Simulation summary

r²SCAN+rVV10 gives 1,3-dimethylimidazol-2-ylidene adsorbed on bare Cu(111) (coverage 1.14 per nm², intact) a shortest adsorbate–surface C–Cu distance of 1.98 Å and a largest change in C-H bond length on adsorption of 0.011 Å.